Simulation summary

With PET-OMat-S (machine-learned potential), we obtain for Pb2GeZnTe4 in Cmmm, no. 65 a ΔEf of -0.2 eV atom⁻¹.
Calculations on Ba2Bi2Se7 in Imma, no. 74 with MACE-MPA-0 (machine-learned potential) yield a ΔEf of -0.8 eV atom⁻¹.
With PBEsol, we obtain for ThCuSbO in P4/nmm, no. 129 a ΔEf of -1.8 eV atom⁻¹.
Calculations on ZrCo4Al5 in P4/mmm with MACE-MPA-0 (machine-learned potential) yield a ΔEf of -0.6 eV atom⁻¹.
With r2SCAN, we obtain for Pt5GaAs in P4/mmm, no. 123 a cell parameter a of 3.954 Å, a cell length c of 7.061 Å, a ρ of 16.84 g/cc, an avg. NN distance rNN of 2.603 Å, a shortest center-to-vertex distance in the As coordination polyhedron of 2.536 Å and a distance from arsenic to the furthest atom in its first coordination sphere of 2.536 Å.
Calculations on Ca3Fe2O5I2 in I4/mmm, no. 139 with r2SCAN yield a ΔEf of -2.2 eV atom⁻¹.
Calculations on In2Al2PAs3 in Cmm2, no. 35 (+3% biaxial strain in the (001) plane, other dimensions held) with HSE03 yield a computed Eg (direct) of 1.183 eV.
Calculations on In4Al3N2As5 in R3m, no. 160 with PET-OMat-S (machine-learned potential) yield an average volume per atom of 23 Å³ per atom.